{"formula": "MgO₂Zn", "sg": "Pmc2₁, no. 26", "case": "cadmium dopant on a magnesium site, alloy with an ordered atomic arrangement", "xc": "DD-RSH-CAM", "remark": "the host's gap may be too wide", "trap level Et − Ev (+/0) [eV]": 1.23, "trap depth Ec − Et (+/0) [eV]": 4.50}
{"formula": "Sn-substitutional Nb in freestanding ML 1T-SnS₂", "xc": "r2SCAN+rVV10 + spin-orbit coupling", "remark": "such values missed their lab check", "trap level Et − Ev (+/0) [eV]": 0.92, "trap depth Ec − Et (+/0) [eV]": 1.03, "Fermi-level position of the +1/0 charge-state transition, with the vacuum level as zero [eV]": -6.19, "trap level Et − Ev (0/-) [eV]": 1.67, "trap depth Ec − Et (0/-) [eV]": 0.29, "Fermi-level position of the 0/-1 charge-state transition, with the vacuum level as zero [eV]": -5.44}
{"formula": "diamond cubic Si", "case": "platinum–tellurium defect pair (Pt_Si–Te_Si), spin magnetic moments of 1 and 0 μB in charge states +1 and 0, respectively", "xc": "HSE06 hybrid DFT", "remark": "the spin is unsure", "trap level Et − Ev (+/0) [eV]": 0.62, "trap depth Ec − Et (+/0) [eV]": 0.52}
{"formula": "HfO₄Zr", "sg": "P2₁, no. 4", "case": "palladium dopant on a zirconium site, alloy with an ordered atomic arrangement", "xc": "r2SCAN with HSE06 band edges", "remark": "less sure for a partly filled d or f shell; the host's gap may be too narrow", "trap level Et − Ev (2+/0) [eV]": 0.86, "trap depth Ec − Et (2+/0) [eV]": 4.85, "trap level Et − Ev (0/-) [eV]": 2.12, "trap depth Ec − Et (0/-) [eV]": 3.59, "trap level Et − Ev (-/2-) [eV]": 2.82, "trap depth Ec − Et (-/2-) [eV]": 2.88}